First-principles data

According to r2SCAN+rVV10, UHIBr [R3m] has an electron mass (in the ab plane) of 1.1 m_e and an electron mass (along c) of 11 m_e. According to DFT (r2SCAN), Nd5Fe2B6 [R-3m] has a plasma frequency of 1.49 eV, a rms Fermi velocity of 1.87 ×10⁵ m/s, a resistivity times mean free path of 43.8 ×10⁻¹⁶ Ω m², a lowest plasma frequency of 1.35 eV, a highest plasma frequency of 1.56 eV and a resistivity times mean free path along best axis of 40.9 ×10⁻¹⁶ Ω m². According to r2SCAN+rVV10 shifted to the HSE06 gap, Tl2SbOF5 [I4mm] has an onset of direct absorption at 1 per μm of 4.24 eV, a computed onset above band gap of 0.00 eV, an onset of direct absorption at 10 per μm of 4.44 eV, a direct absorption at 589 nm of 0.00 per μm and an efficiency of an ideal solar cell 0.5 μm thick by direct absorption of 0.0 %. According to hybrid DFT (HSE06), ordered AgI0.25Br0.5Cl0.25 [I-42m] has a computed band gap of 2.5 eV. According to DFT (r2SCAN), SnNb3O6 [P63/mcm] has a field gradient Vzz (Sn) of -9.43 ×10²¹ V/m², a field gradient's asymmetry (Sn) of 0.00, a field gradient Vzz (O) of 2.09 ×10²¹ V/m², a field gradient's asymmetry (O) of 0.95, a quadrupole coupling size (O) of 1.29 MHz and a highest NQR line (O) of 0.345 MHz. At the r2SCAN+rVV10 level, KCaTbBr6 [P-31c] shows a mean Bader basin volume (K) of 22.2 Å³, a mean Bader basin volume (Ca) of 13.7 Å³, a mean Bader basin volume (Tb) of 16.4 Å³ and a mean Bader basin volume (Br) of 43.2 Å³. According to r2SCAN+rVV10, Ca6P2NBr3 [C2/m] has an electron mass (at 13° from [10−1]) of 0.50 m_e, an electron mass (at 10° from [101]) of 0.61 m_e and an electron mass (along b) of 0.65 m_e. At the DFT (r2SCAN) level, Cu4AuSn [F-43m] shows a volume of 14 Å³/atom. At the DFT (r2SCAN) level, TiRh6Ge [P4/mmm] shows a width of hyperbolic range of 0.00 eV and a mean interband ε2 from 800 to 2500 nm of 53. According to DFT (r2SCAN), CaCu2AlSi [Imm2] has a mean interband ε2 from 800 to 2500 nm of 16. According to r2SCAN+rVV10 shifted to the HSE06 gap, NaNb2PS10 [C2/c] has a refractive index at 589 nm (along a) of 2.49, a refractive index at 589 nm (along b) of 2.62 and a refractive index at 589 nm (along c) of 2.89. According to r2SCAN shifted to the HSE06 gap, bismuth copper oxytelluride (BiCuOTe) [P4/nmm] has a computed onset above band gap of 0.46 eV, an onset of direct absorption at 10 per μm of 1.59 eV, a direct absorption at 589 nm of 29 per μm and an efficiency of an ideal solar cell 0.5 μm thick by direct absorption of 8.6 %.